Simulation summary

WMoO6 in P-6 | r2SCAN+U | average volume per atom: 15.4 A^3/atom